Co$_{2}$PtNi in I4/mmm, #139, -1% isotropic strain within the (100) plane; LDA (VWN); total magnetic moment per atom 1.1 μ_B/atom